r2SCAN+rVV10 gives magnesium stannide (110) with an indium antimonide (110) overlayer a work of separation (WoS) of 1.18 J/m2, a shortest distance across the interface of 2.87 angstrom and an interface dipole of 0.263 eV.

r2SCAN+rVV10 with HSE06 band edges predicts that a film of tungsten disulfide (0001) on arsenic telluride (201) has a valence band offset ΔEv (positive if lower in As₂Te₃) of -0.348 eV and a conduction band offset ΔEc (positive if lower in As₂Te₃) of 0.491 eV.

r2SCAN+rVV10 with HSE06 band edges predicts that the rhodium(111)/Zr-terminated strontium zirconate (101) (orthorhombic perovskite type) interface has an Ec − EF at the interface of 2.45 eV.

r2SCAN+rVV10 gives iron(110) with a Nb₃Si₂(110) overlayer a work of separation (WoS) of 4.55 J/m2, a shortest distance across the interface of 2.17 angstrom and a Φ(Nb₃Si₂) − Φ(Fe) of -0.455 eV.

HSE06 + SOC gives the germanium/In₀.₃₁₂₅Al₀.₂₅Ga₀.₄₃₇₅As interface, strained to Ge (110) a valence band offset ΔEv (positive if lower in In₀.₃₁₂₅Al₀.₂₅Ga₀.₄₃₇₅As) of 0.556 eV, a theoretical band gap of Ge of 0.716 eV and a theoretical band gap of In₀.₃₁₂₅Al₀.₂₅Ga₀.₄₃₇₅As of 1.29 eV.

a dielectric-dependent hybrid + SOC gives the LaSc₀.₂₅Ga₀.₇₅O₃/yttrium scandate interface, strained to K₀.₅Ag₀.₅TaO₃ (001) a valence band offset ΔEv (positive if lower in YScO₃) of -0.0292 eV, a theoretical band gap of LaSc0.25Ga0.75O3 of 6.40 eV and a theoretical band gap of YScO₃ of 6.66 eV.

r2SCAN+rVV10 gives Im-3m Nb(111) on C2/c Al2Ge2O7(100) (remark: this method failed a lab check: work of separation) a work of separation (WoS) of 3.07 J/m2.

r2SCAN+rVV10 gives lead(110) with a copper germanide (100) overlayer, lattice match 2 a work of separation (WoS) of 1.23 J/m2, a shortest distance across the interface of 2.64 angstrom and a Φ(Cu₃Ge) − Φ(Pb) of 1.07 eV.

r2SCAN+rVV10 with HSE06 band edges predicts that R-3 CaSnO3(01-12) on F-43m AlP(110) has a valence band offset ΔEv (positive if lower in AlP) of -2.83 eV and a conduction band offset ΔEc (positive if lower in AlP) of -0.297 eV.

r²SCAN predicts that chalcopyrite ZnGeP2 (I-42d) has a volumetric mass density of 4.17 g/cc, an energy relative to the most stable decomposition products of -42 meV/atom and a cohesive energy Ec of 3.32 eV per atom. As measured, ZnGeP2 (I-42d) has a density of 4.17 g/cm³ (chalcopyrite).

r2SCAN+rVV10 gives indium phosphide (100) with a lithium hydride (100) overlayer, lattice match 2 a work of separation (WoS) of 0.527 J/m2, a shortest distance across the interface of 2.02 angstrom and an interface dipole of -1.08 eV.

r²SCAN gives VSi2 on InAlAs2(001) an areal energy density of the interface of 1.59 J/m2.

r2SCAN+rVV10 with HSE06 band edges predicts that P4/mmm TiAl(101) on Pnma Mg2SiO4(100) (remark: this method failed a lab check: a barrier's change between two metals on one substrate) has an Ec − EF at the interface of 2.61 eV and an EF − Ev at the interface of 4.17 eV.

HSE06 with r2SCAN's spin-orbit shift gives 1L-tin diselenide/1L-zirconium nitride chloride a theoretical band gap of ZrNCl of 2.88 eV and a theoretical band gap of SnSe₂ of 1.45 eV.

r²SCAN predicts that InGaAs₂(001) contacted by Y₃Si₅ has an areal energy density of the interface of 0.00390 J/m2.

r2SCAN+rVV10 gives InGaSb₂(001) [zincblende (100)] with a titanium nitride (100) overlayer (remark: this method failed a lab check: work of separation) a work of separation (WoS) of 0.756 J/m2.

r2SCAN+rVV10 predicts that Ti₆O(0001) with a titanium(0001) overlayer has a work of separation (WoS) of 4.72 J/m2, a shortest distance across the interface of 2.08 angstrom and a Φ(Ti) − Φ(Ti₆O) of 0.556 eV.

r2SCAN+rVV10 predicts that HgCdTe₂(001) [zincblende (100)] with a cadmium telluride (100) overlayer has a work of separation (WoS) of 0.678 J/m2, a shortest distance across the interface of 2.82 angstrom and an interface dipole of 0.000555 eV.

HSE06 + SOC gives In0.5Ga0.5As/InP on InP(001) a conduction band offset ΔEc (positive if lower in In₀.₅Ga₀.₅As) of 0.292 eV, a valence band offset ΔEv (positive if lower in InP) of 0.440 eV, a theoretical band gap of In₀.₅Ga₀.₅As of 0.652 eV and a theoretical band gap of InP of 1.38 eV.

r2SCAN+rVV10 predicts that PtTe2 on Mo0.25W0.75Se2 has a binding energy Eb of 15.8 meV Å⁻², a separation between the two sheets of 3.66 angstrom and an interface dipole of 0.0271 eV.

r²SCAN gives indium phosphide (110) contacted by lanthanum disilicide an areal energy density of the interface of -0.517 J/m2.

r2SCAN+rVV10 with HSE06 band edges predicts that a film of 4H silicon carbide (11-20) on Ge₂ON₂(110) has a valence band offset ΔEv (positive if lower in Ge₂ON₂) of 2.03 eV and a conduction band offset ΔEc (positive if lower in Ge₂ON₂) of 0.710 eV.

r2SCAN+rVV10 predicts that the Pt₃Sn(111)/titanium nitride (001) (rock salt type) interface has an angle of contact of 75.5 degrees and a separation between the metal and substrate slabs of 2.44 angstrom.

r2SCAN+rVV10 predicts that molybdenum diselenide (0001) with a hexagonal boron nitride (0001) overlayer has a work of separation (WoS) of 0.352 J/m2, a shortest distance across the interface of 3.47 angstrom and an interface dipole of -0.220 eV.

r2SCAN+rVV10 predicts that calcium monophosphide (10-10) with a manganese aluminum (201) overlayer has a shortest distance across the interface of 2.38 angstrom and an interface dipole of 1.60 eV.

r2SCAN+rVV10 with HSE06 band edges gives a film of Na₃AgO₂(001) on calcium titanate (010) a valence band offset ΔEv (positive if lower in CaTiO₃) of 0.750 eV and a conduction band offset ΔEc (positive if lower in CaTiO₃) of -0.882 eV.

r2SCAN+rVV10 gives calcium titanate (001) with a potassium magnesium hydride (110) overlayer a work of separation (WoS) of 1.97 J/m2, a shortest distance across the interface of 1.98 angstrom and an interface dipole of -0.0642 eV.

r2SCAN+rVV10 gives the nickel(001)/N-terminated tantalum nitride (11−21) (ε-TaN structure) interface an interfacial cleavage energy of 3.41 J/m2, an adhesion energy Wad (capped at twice the metal's surface energy) of 3.41 J/m2, an angle of contact of 80.2 degrees and a separation between the metal and substrate slabs of 1.42 angstrom.

r2SCAN+rVV10 with HSE06 band edges predicts that a film of CaPtO₃(110) on cubic germanium telluride (110) has a valence band offset ΔEv (positive if lower in GeTe) of -1.22 eV and a conduction band offset ΔEc (positive if lower in GeTe) of 1.61 eV.

r2SCAN+rVV10 with HSE06 band edges gives a film of LaAsTe(001) on gallium arsenide (100) a valence band offset ΔEv (positive if lower in GaAs) of 0.155 eV and a conduction band offset ΔEc (positive if lower in GaAs) of -0.696 eV.

r2SCAN+rVV10 with HSE06 band edges gives a film of lead telluride (100) on lead sulfide (100) a valence band offset ΔEv (positive if lower in PbS) of -0.192 eV and a conduction band offset ΔEc (positive if lower in PbS) of -0.251 eV. In experiments on the interface of PbS with PbTe, the valence band offset is 0.32 eV (PbS's edge is the higher, film, superlattice, derived from fitted carrier densities, magnetic-field-dependent Hall effect).

r2SCAN+rVV10 with HSE06 band edges gives a film of LaCuO₂(01-12) on aluminum arsenide (100), lattice match 2 a valence band offset ΔEv (positive if lower in AlAs) of -1.64 eV and a conduction band offset ΔEc (positive if lower in AlAs) of 0.192 eV.